Calculated properties

Calculations on tetragonal Li3NaS2 (space group P-4m2) with HSE06 (remark: doubtful: it includes the strain energy of another functional's geometry) yield an energy of formation of -1.32 eV per atom.

Calculations on orthorhombic AlGaPd2 (space group Cmcm) with r2SCAN yield an energy of formation of -0.73 eV per atom.

Calculations on orthorhombic AsKLi2 (space group Pmmn) with HSE06 yield an energy of formation of -0.68 eV per atom.

Calculations on rhombohedral C2Ge5Si3 (space group R3m) with r2SCAN yield an energy of formation of 0.45 eV per atom.

With SOGGA, we obtain for orthorhombic F3ISn2 (space group Cmcm) (remark: doubtful: it includes the strain energy of another functional's geometry) an energy of formation of -1.86 eV per atom.

With PET-OMat-S (machine-learned potential), we obtain for trigonal Sc3SeTe2 (space group P-3m1) an energy of formation of -1.26 eV per atom.

Calculations on tetragonal BaMg2Sr (space group P4/mmm) with LDA yield an energy of formation of -0.07 eV per atom.

With SCAN+rVV10, we obtain for tetragonal HfMoTaW (space group P4mm) an energy of formation of -0.02 eV per atom.

Calculations on cubic AgAuInMg (space group F-43m) with SCAN yield an energy of formation of -0.39 eV per atom.

Calculations on trirutile nickel tantalate with PBEsol yield an energy of formation of -2.40 eV per atom.

Calculations on rhombohedral AuMgSr2 (space group R3m) with r2SCAN yield an energy of formation of -0.42 eV per atom.

Calculations on monoclinic AuCu2La3Pt6 (space group C2/m) with r2SCAN yield an energy of formation of -0.68 eV per atom.